{"formula": "Si2N2O (amorphous)", "case": "reaction Si-O + CH3OH → Si-OCH3 + H-O of one molecule with one Si-O bond, at one 1.63 Å bond picked for a low transition state, with the attacked Si bonded to 3 O and 1 N, and the leaving O to 2 Si at an angle of 122° to the bond, in the product", "xc": "r2SCAN+rVV10", "remark": "a learned potential made the glass; the attacked bond doesn't fully break", "Bader charge of the attacked Si [e]": 3.21, "Bader charge of the leaving O [e]": -1.51, "Bader charge of the molecule's O [e]": -1.41, "Bader charge of the transferred H [e]": 0.68}
{"formula": "amorphous In-Ga-Zn oxide (In:Ga:Zn = 1:2:1)", "case": "O atom (bonded to 3 Ga; 2.70 Å from the defect) at an O vacancy (charge +2; the missing O was bonded to 1 In and 2 Ga; nearest metals Ga at 2.1 Å, Ga at 2.3 Å, In at 3.2 Å, In at 3.4 Å and Ga at 3.5 Å)", "xc": "LAK on r2SCAN geometries", "remark": "such values missed their lab check; a learned potential made the glass; the structure isn't a minimum in HSE06; includes a lasting rearrangement of the glass; the sign means little, as η is near 1", "quadrupole coupling C_Q of ¹⁷O [MHz]": -4.33}